| Compound | Space group | Case | Functional | Result |
|---|---|---|---|---|
| Ag4(SO4)Te | P213 | - | DFT (r2SCAN) | average phonon frequency of the Ag atoms 87 cm-1; average phonon frequency of the Te atoms 109 cm-1; average phonon frequency of the S atoms 648 cm-1; average phonon frequency of the O atoms 469 cm-1 |
| Ca3PN | Pnma | - | DFT (r2SCAN) | cV(298 K) 0.671 kJ/(kg K) |
| ScMo2O7F | P2/c | at 300 K | DFT (r2SCAN) | 50% thermal conductivity accumulation frequency at 100 nm grain size 103 cm-1; 90% thermal conductivity accumulation frequency at 100 nm grain size 410 cm-1 |
| CaMn2As2 | P-3m1 | - | r2SCAN and HSE06 | high-frequency dielectric constant 8.88; ε_ion 4.62; refr. index 2.98; Δn 0.030; reflectance in the transparent region below the gap 0.248; electronic polarizability 18.6 Å³ per formula unit |
| BiIn2SbTe4 | P2/m | at 300 K | r2SCAN+rVV10 | 50% thermal conductivity accumulation frequency at 100 nm grain size 38 cm-1; 90% thermal conductivity accumulation frequency at 100 nm grain size 80 cm-1 |
| BiScTe3 | R3m | at 600 K | r2SCAN+rVV10 | frequency at 50% cumulative lattice thermal conductivity 30 cm-1; frequency at 90% cumulative lattice thermal conductivity 72 cm-1 |
| SrFeRuO6 | P312 | at 600 K | r2SCAN+U | 50% thermal conductivity accumulation frequency at 100 nm grain size 80 cm-1; 90% thermal conductivity accumulation frequency at 100 nm grain size 283 cm-1 |
| LiScGeO4 | Pnma | - | DFT (r2SCAN) | cV(298 K) 0.687 kJ/(kg K) |